| Compound | Symmetry | Case | Functional | Remark | Result |
|---|---|---|---|---|---|
| freestanding (001)-oriented antipolar Pbca HfO2 thin film with a thickness of 6 cation layers | - | indexed with a = 10.0 Å, b = 5.2 Å, c = 5.0 Å, clean slab biaxially strained by -1.5% | r2SCAN+rVV10 | not checked against measurements | mean bond length in cation layer 1 (counted from the surface, mean of both faces) 2.069 Å; mean bond length in cation layer 2 (counted from the surface, mean of both faces) 2.117 Å; mean bond length in cation layer 3 (counted from the surface, mean of both faces) 2.119 Å |
| gaseous SnH(OMe)3⁺ | - | doublet, cation of: hydridotrimethoxotin | ωB97X-D3(BJ) | - | Hirshfeld charge on the Sn atom 0.84 e; Hirshfeld charge on the lone H on the central Sn 0.01 e; least positive Hirshfeld charge on one methoxo ligand -0.10 e; most positive Hirshfeld charge on one methoxo ligand 0.35 e; Hirshfeld spin population on the Sn atom 0.01; Hirshfeld spin population on the lone H on the central Sn 0.00 |
| amorphous-phase InGaZnO4 | - | In atom (bonded to 5 O; to 6 O without the defect; 3.93 Å from the defect) at an O vacancy holding one H (charge -1; as H on metal; the missing O was bonded to 1 In, 1 Ga and 1 Zn; nearest metals In at 1.6 Å, Ga at 1.7 Å, Zn at 2.5 Å, Zn at 2.7 Å and Ga at 3.7 Å) | HSE06 on r2SCAN geometries | such values missed their lab check, which had only other elements; a learned potential made the glass; metals trap two of the electrons, and in HSE06 such forms are almost never as stable as charge +1 | quadrupole coupling C_Q of ¹¹⁵In 167 MHz |
| rhombohedral LaAlO3 | R-3c | interstitial Pt | DD-RSH-CAM | not converged with the cell's size; a lower state may be missing; spin-orbit coupling matters here, and is left out; less sure for a partly filled d or f shell; r2SCAN misplaces the host's 4f levels; the carriers may be the host's own; a charge may not be stable; the host's gap may be too wide; this method missed its lab check | transition level above valence band (+3/+2) 0.50 eV; transition level below conduction band (+3/+2) 5.89 eV |
| α-cristobalite SiO2(101) slab with single (Q3) silanols at a coverage of 4.9 nm⁻² | - | S atom (in HHfI2S; bonded to H and Hf; accepting an H bond from O) of the adsorbed product of the step O-HfI3* + H2S → O-HfI2(SH)* + HI (earlier: HfI4 binds at O-H and loses I as HI), surface coverage 0.61 nm⁻² | PBEsol ΔSCF on r2SCAN+rVV10 geometries | not checked against measurements; the product may have lower forms | core-level S 2p3/2 binding-energy shift (relative to S bonded to 2 H in gaseous H2S) -2.28 eV |
| RuCpEt(CO)2 adsorbed on amorphous Si3N4 with 4.3 NH2 and 4.3 NH per nm² | - | coverage 0.86 per nm², reacted: 1 of its C on 1 N, 1 of its O on 1 Si, inserted into a surface bond, and in the surface 1 Si-N bond opened | r2SCAN+rVV10 | not checked against measurements; one small patch, and a learned potential made the glass; the surface is metastable, as it has a lower form; other products may be lower | reactive adsorption energy from the gas (negative if exothermic) -1.04 eV |
| Ru(0001) surface with a 1/4 ML p(2×2) oxygen adlayer in hcp hollow sites | - | C atom (bonded to 3 H and Si; C-Si 1.90 Å) of intact adsorbed SiMe4, surface coverage 0.99 nm⁻² | r2SCAN+rVV10 | - | shortest bond length C-H 1.09 Å; longest bond length C-H 1.12 Å; height above the adsorbate-free surface's top heavy atom 1.5 Å |
| gas-phase reaction HfCl3(OiPr) → HfCl2(OiPr) + Cl | - | - | ωB97M(2)//PBE0-D3(BJ) | not checked against measurements | bond dissociation enthalpy at 298 K 510.0 kJ/mol |
| cubic CaIn | #221 | r²SCAN geometry | r2SCAN + SOC + Boltzmann transport with a constant mean free path | the same calculation in r2SCAN missed its lab check; the lattice has imaginary phonons at 295 K in one or more functionals; the mean Hall coefficient's sign depends on the scattering that is assumed | ordinary weak-field Hall coefficient at 295 K (negative if electron-like) 0.738 ×10⁻¹⁰ m³/C |
| Si4O5N2 on Si(001) | - | N atom (bonded to 3 Si at 1.71 to 1.72 Å; 3.0 Å into the amorphous Si4O5N2 from the interface) in a stack | HSE06 | one small model of the interface | intrinsic-atomic-orbital (IAO) charge of N (ground state) -1.18 e |
| gas-phase ion-pair formation e⁻ + ZrCl2(NMe2)2 → ZrCl(NMe2)2⁺ + Cl⁻ + e⁻ | - | - | PBE0-D3(BJ)//ωB97X-D3(BJ) | not checked against measurements | thermochemical threshold energy at 0 K 7.54 eV |
| gas-phase dissociation Si(vinyl)F2 → SiF2 + C2H3 | - | - | ωB97M-V//ωB97X-D3(BJ) | not checked against measurements | bond dissociation energy at 0 K 1.92 eV |
| amorphous InGaZnO_x (In/Ga/Zn molar ratio 4/1/1) | - | In atom (neighbours O at 2.01, 2.12, 2.16, 2.16 and 2.21 Å; nearest metal In at 3.08 Å; 3.91 Å from the defect) at an O vacancy (charge +1; the missing O was bonded to 3 In and 1 Zn; nearest metals In at 2.2 Å, In at 2.3 Å, Zn at 2.6 Å, In at 2.6 Å and Ga at 3.3 Å) | r2SCAN | not checked against measurements; a learned potential made the glass; it may ionize in a larger cell; this method's Ga and In couplings were 30 to 70% too small in two measured radicals; the isotropic part lacks core polarization; this form is never the stable one in HSE06 | isotropic ¹¹⁵In hyperfine coupling 203 MHz; principal ¹¹⁵In hyperfine value (smallest in size) 201 MHz; principal ¹¹⁵In hyperfine value (middle in size) 202 MHz; principal ¹¹⁵In hyperfine value (largest in size) 207 MHz |
| the gas-phase dissociative electron attachment e⁻ + WCl5(OEt) → WCl4(OEt)⁻ + Cl | - | - | r2SCAN-D4//ωB97X-D3(BJ) | not checked against measurements | thermochemical threshold energy at 0 K 0.09 eV |
| AlMe3/Si(111):Cl with one Cl on every top Si atom | - | molecularly adsorbed at 0.87 per nm² | RPBE-D3//r2SCAN+rVV10 | not checked against measurements; counts from the monomer, though the vapour can be largely dimers; at best metastable, as a reacted form is lower in r2SCAN+rVV10 | adsorption energy (negative if bound) -0.34 eV |
| interstitial H in amorphous In-Zn oxide (In:Zn = 5:1) | - | charge 0, with H bonded to Zn at 1.85 Å, and 2.18 Å from the nearest O | r2SCAN | a learned potential made the glass | Bader charge of H -0.07 e |